DFT results

Within PET-OMAD-S (machine-learned potential), TiPd7 (I4/mmm) is found to have a wavenumber of the lowest-lying optical phonon at the Brillouin zone centre (negative if imaginary) of 107.0 cm⁻¹.

A Ti-on-Sc substitution in NaCl-type ScSe (1 in 16) was studied in PET-OMat-S (machine-learned potential), where its energy of substitution equals 1.37 eV.

Within DFT (PBEsol), the (010) surface of V3Se4 (C2/m) (8.3 Å film) (remark: not the ground state; doubtful) is found to have a work function of 4.78 eV.

AlIn4N2As3 (R3m) was studied in hybrid DFT (HSE06), where its calculated energy band gap equals 0.00 eV.

The (1 0 0) surface plane of GaPt2YSi (P4/nmm) (6.2 Å film) was studied in DFT (PBEsol), where its calculated energy band gap equals 0.00 eV.

SnTiS3Se (Cm) was studied in r²SCAN+D3(BJ), where its lattice parameter a equals 13.36 Å, its lattice constant b equals 3.575 Å, its c lattice constant equals 6.315 Å, its volumetric mass density equals 4.242 g/cm^3, its average nearest-neighbour interatomic distance equals 2.493 Å and its conventional unit cell angle β equals 117.5 °.

ordered Zn0.25Cd0.75Se2 (R-3) was studied in DFT (PBEsol), where its speed of sound (longitudinal, polycrystalline) equals 3.809 km s⁻¹, its transverse sound velocity vt of the polycrystalline aggregate equals 1.872 km s⁻¹ and its elastic Debye temperature θD equals 220.0 K.

The (1 1 0) surface plane of PbCa3H2 (Cmcm) (13.9 Å film) was studied in HSEsol, where its electron affinity equals 2.76 eV.